Computed values

Calculations on C_O-H complex near the a-Al2O3/a-InGaZn4O7 interface (depth in a-Al2O3 = 0.3 Å, relative to interface 1) with r²SCAN (remark: one site in one model; not checked against measurements) yield a binding energy (positive if bound) relative to a free H atom (charge +1 before and after) of 3.40 eV, a binding energy (positive if bound) relative to a free H atom (charge 0 before and after) of 2.78 eV and a binding energy (positive if bound) relative to a free H atom (charge -1 before and after) of 3.66 eV.

With HSE, we obtain for a V_N–H complex near the Al2SiO5/GaN(0001) interface (in the GaN, 1.5 Å away from interface 1 with Al2SiO5, gallium face (0001)) (remark: one site in one model; the passivant doesn't stay bonded at the defect; not checked against measurements) a binding energy (positive if bound) relative to a free H atom (charge 0 before and after) of 2.77 eV and a binding energy (positive if bound) relative to a free H atom (Fermi level at the CBM of GaN) of 2.32 eV.